C₇H₇N₃O₆ (space group P1̄) by r2SCAN+rVV10 => distance between the nearest hydrogen and nitrogen atoms 1.02 Å, distance between the nearest carbon and hydrogen atoms 1.08 Å, distance between the nearest hydrogen and oxygen atoms 1.09 Å, distance between the nearest oxygen and nitrogen atoms 1.22 Å, distance between the nearest carbon and oxygen atoms 1.23 Å, distance between the nearest carbon and nitrogen atoms 1.32 Å
C₂H₁₂FFeN₆O₈S₂ (space group C2/c) by HSE06 => calculated minimum direct energy gap 3.29 eV